Simulation summary

| Crystal | Space group | Case | Theory | Remark | Result |
|---|---|---|---|---|---|
| tetragonal HfO$_{2}$:Ti (P42/nmc, Ti at 12.5% of cations) | - | clamped to the polar phase's (001) plane at 0% biaxial strain, in its own lowest orientation, one quasi-random Hf28Ti4O64 cell | LDA | the same calculation in r2SCAN+rVV10 missed its lab check; the tetragonal cell is distorted, and is tetragonal only on average | energy relative to the polar Pca21 film 44.6 meV per formula unit |
| N_O defect in melt-quenched amorphous InGaZnO$_{4}$ (quench rate: 270 K/ps) | - | mean over sites | HISS | a learned potential made the glass; not checked against measurements, and a related check on crystals missed; a single hole may be bound too weakly | effective correlation energy U 0.11 eV |
| bimolecular gas-phase exchange MoO$_{2}$F$_{2}$ + SiCl$_{4}$ → MoO$_{2}$ClF + SiCl$_{3}$F | - | - | PW6B95-D3(BJ)//ωB97X-D3(BJ) | not checked against measurements | reaction enthalpy at 298 K -53.2 kJ/mol |
| F-covered Ir(100) at a coverage of 3.4 F atoms/nm², starting from the clean surface | - | removal of one surface atom as Ir(g), 1.18 nm² cell | RPBE//r2SCAN+rVV10 | not checked against measurements; an upper bound | removal energy (at the easiest site found, with any ligands taken from the surface) 6.71 eV |
| beta-gallia | C2/m | S$_\text{O}$-V$_\text{O}$, on the O site with 3 Ga neighbours at a mean 1.91 Å and the O site with 4 Ga neighbours at a mean 2.01 Å, net spin 0 μB at charge +2 and 1 μB at charge +1, in a metastable form at charge +1 | r2SCAN + one-dimensional multiphonon theory with HSE06 coupling | one charge is never the lowest (negative U); one charge would lose its carrier to a band; from an extrapolated curve; such values missed their lab check badly, and real capture can be far faster | direct multiphonon capture cross-section at 300 K (electron capture at charge +2) 8e-15 cm² |
| amorphous mixed oxide of indium, gallium and zinc in the atomic proportions 1:3:6 | - | O atom (bonded to 1 In, 1 Ga and 2 Zn; 3.33 Å from the defect) at an O vacancy (charge 0; the missing O was bonded to 1 Ga and 3 Zn; nearest metals Ga at 1.4 Å, Zn at 1.7 Å, Zn at 1.8 Å, Zn at 2.5 Å and Zn at 3.5 Å) | r²SCAN | not checked against measurements; a learned potential made the glass; with the core hole its sign may differ | initial-state O 1s binding-energy shift (relative to its element's mean in the defect-free film) -0.02 eV; initial-state O 1s binding-energy shift (relative to the same atom without the defect) -0.11 eV |
| clean (111)A surface of GaAs with 2×2 reconstruction | - | reaction PH3(g) → PH2* + H* (dissociative adsorption; PH2 goes to the Ga atom and H to the As atom) at two bonded surface atoms (bare Ga and bare As), 1.66 nm² cell | rev-vdW-DF2//r2SCAN+rVV10 | r2SCAN+rVV10 missed its lab check on barriers | activation barrier (from the adsorbed state) 1.21 eV; transition-state energy (relative to the separated reactants) 0.79 eV; reverse barrier 0.90 eV |
| gas-phase silylation Ir(hfac)(CO)2 + SiH4 → Ir(SiH3)(CO)2 + Hhfac | - | Hhfac: hexafluoroacetylacetone (enol), hfac: hexafluoroacetylacetonate | transition-state theory with Eckart tunneling on PBE0-D3(BJ)//ωB97X-D3(BJ) | not checked against measurements | log10 of the rate constant in cm³ molecule⁻¹ s⁻¹ (100 °C, high-pressure limit) -23.6; log10 of the rate constant in cm³ molecule⁻¹ s⁻¹ (200 °C, high-pressure limit) -20.3; log10 of the rate constant in cm³ molecule⁻¹ s⁻¹ (300 °C, high-pressure limit) -18.8; log10 of the rate constant in cm³ molecule⁻¹ s⁻¹ (400 °C, high-pressure limit) -17.9 |
| the aqueous cleavage of the Ge-O bond of Ge(GeH3)3-OH (a cluster model of germanium) by F⁻ | - | 3 further explicit waters, etchant at 1 mol/L, associative path | LC-ωPBE-D3(BJ)/SMD//B3LYP-D4 | this method missed its lab check | Gibbs energy of the product complex relative to the separated reactants (25 °C) 83.1 kJ/mol |
| breaking of the Sc-O bond in a cluster model of Sc$_{2}$O$_{3}$, ScF$_{2}$(H$_{2}$O)-OSc(OH)$_{2}$(H$_{2}$O), on reaction with OH⁻ in the aqueous phase | - | 3 further explicit waters, etchant at 1 mol/L, hydrolysis | ωB97M-V/C-PCM//B3LYP-D4 | this method missed its lab check; includes the metal's uptake of water; the metal may hold too few waters; forms with a further bridge, which can be much lower, were left out | Gibbs energy of the transition state relative to the separated reactants (Sc-O breaks and H transfer, 25 °C) -109.5 kJ/mol; Gibbs energy of the product complex relative to the separated reactants (25 °C) -125.5 kJ/mol |
| non-crystalline Ga-Zn oxide of metal composition Ga:Zn = 1:1 | - | O atom (bonded to 1 Ga and 2 Zn; 2.83 Å from the defect) at an O vacancy (charge 0; the missing O was bonded to 1 Ga and 3 Zn; nearest metals Zn at 1.6 Å, Zn at 1.6 Å, Zn at 1.9 Å, Ga at 2.2 Å and Ga at 3.2 Å) | HSE06 on r2SCAN geometries | such values missed their lab check; a learned potential made the glass | quadrupole coupling C_Q of ¹⁷O 3.95 MHz |
| wet-etch scission of the Si-Si bond of the Si-rich SiN_x model cluster SiH$_{2}$(NH$_{2}$)-SiH$_{3}$ by OH⁻ | - | 3 further explicit waters, etchant at 1 mol/L, associative path | LC-ωPBE-D3(BJ)/SMD//B3LYP-D4 | this method missed its lab check | Gibbs energy of the product complex relative to the separated reactants (25 °C) -83.8 kJ/mol |